dangling bond on an N atom bonded to two Al and one Ga, near SiO2/polar-Al0.25Ga0.75N interfaces, 0.8 Å into the Al0.25Ga0.75N from interface 2, the N face, (000-1), of Al0.25Ga0.75N against SiO2, total charge +1, reaction: N-H + H on an anion → bare N + H2 by HSE06 hybrid DFT (remark: one path at one site in one model; not checked against measurements) => energy of the initial state relative to the neutral dangling bond alone, H2 in the gas and a hole at the valence edge of Al0.25Ga0.75N -5.07 eV